tetragonal Ba3MgAg2 in P4/mmm, no. 123 by DFT-r2SCAN => bulk modulus 22 GPa
tetragonal HfPtCu in I4mm, no. 107 by DFT-r2SCAN => bulk modulus 181 GPa
monoclinic SrCaPd in P21/c, no. 14 by DFT-r2SCAN => bulk modulus 28 GPa
La6Bi5Te in C2/m by r2SCAN+rVV10 => bulk modulus 55 GPa
RbHf2(PO4)3 in R-3c by DFT-r2SCAN => bulk modulus 128 GPa
A15 Nb3Pt in Pm-3n, no. 223 by DFT-r2SCAN => bulk modulus 216 GPa
tetragonal Co2ZnGa in I4/mmm, no. 139 by DFT-r2SCAN => bulk modulus 142 GPa
orthorhombic SrMgH4 in Cmc21, no. 36 by DFT-r2SCAN => bulk modulus 40 GPa
tetragonal Ti5Ge2Bi in I4/mcm, no. 140 by DFT-r2SCAN => bulk modulus 126 GPa
orthorhombic Ba5AuP2O in Cmc21, no. 36 by r2SCAN+rVV10 => bulk modulus 34 GPa
Mg5Bi in Pmmn by DFT-r2SCAN => bulk modulus 41 GPa
trigonal TiCr3Ga2C2 in P3m1, no. 156 by DFT-r2SCAN => bulk modulus 137 GPa
orthorhombic TbOsB2 in Pnma, no. 62 by DFT-r2SCAN => bulk modulus 216 GPa
CuV2Se4 in Pm by DFT-r2SCAN => bulk modulus 62 GPa
rhombohedral La2SnTe in R-3m, no. 166 by r2SCAN+rVV10 => bulk modulus 51 GPa
monoclinic Co2Rh2IrPt2 in C2/m, no. 12 by DFT-r2SCAN => bulk modulus 248 GPa
rhombohedral BaHf(BO3)2 in R-3, no. 148 by DFT-r2SCAN => bulk modulus 100 GPa
Sc2Zr5O13 in R3 by DFT-r2SCAN => bulk modulus 211 GPa
KGa3 in I-4m2 by DFT-r2SCAN => bulk modulus 39 GPa
Ba3Cd2Sb4 in C2/m by r2SCAN+rVV10 => bulk modulus 37 GPa
tetragonal Cs2MnF5 in P4/mmm, no. 123 by r2SCAN+U => bulk modulus 23 GPa
rhombohedral AgReF6 in R-3, no. 148 by DFT-r2SCAN => bulk modulus 15 GPa
triclinic C14H18O12S2Zn in P-1, no. 2 by r2SCAN+rVV10 => bulk modulus 28 GPa
LaRh2AsP in P4/nmm by DFT-r2SCAN => bulk modulus 151 GPa
Cu2GeTe2S in Imm2 by DFT-r2SCAN => bulk modulus 61 GPa
rhombohedral La2Mg17 in R-3m, no. 166 by DFT-r2SCAN => bulk modulus 40 GPa
triclinic C22H42Si2 in P-1, no. 2 by r2SCAN+rVV10 => bulk modulus 10 GPa
tetragonal PtCu in P4/mmm, no. 123 by DFT-r2SCAN => bulk modulus 215 GPa
rhombohedral MgPd2In4 in R-3m, no. 166 by DFT-r2SCAN => bulk modulus 64 GPa
MgZrCo in Cmcm by DFT-r2SCAN => bulk modulus 70 GPa
tetragonal Ca9In4N in I4/m, no. 87 by DFT-r2SCAN => bulk modulus 32 GPa
Ba2RhAs in P21/m by r2SCAN+rVV10 => bulk modulus 43 GPa